Task: estimate the DFT-r2SCAN result for SrCaGa2Al2 (P-3m1).
Answer: reflectance dip wavelength 490 nm and dip reflectivity R_dip 35 %

Task: estimate the DFT-r2SCAN result for Ba2Ca6Ir (Fm-3m).
Answer: barium 5p occupation number per atom 6.0, Ba 5p-band center vs. EF (occupied states) -14.58 eV, iridium 5d occupation number per atom 8.9 and Ir 5d-band center vs. EF (occupied states) -2.08 eV

Task: estimate the DFT-r2SCAN result for LiTa3B8 (P6/mmm).
Answer: real part of the dielectric function at 633 nm -1.9 and imaginary part of the dielectric function at 633 nm 16

Task: estimate the DFT-HSE06 result for Ga2VMoO6 (C2/c).
Answer: calculated band gap 2.23 eV